At the B3LYP-D4/C-PCM with no outer waters level, aqueous [Fe(C3H2O4)(H2O)4]⁺ (octahedral, sextet, ligand bound by 2 carboxyl O; ligand, in any protonation state: malonate) shows a bond length from Fe to the ligand's carboxyl O of 1.920 Å, a shortest bond length from Fe to water of 2.097 Å and a longest bond length from Fe to water of 2.115 Å.